HSE06 run on zinc-blende aluminum phosphide (F-43m, No. 216), F interstitial (F_i) finished: nearest-neighbour F–Al distance, charge state +1 = 1.75 Å, nearest-neighbour F–Al distance, charge state -1 = 2.08 Å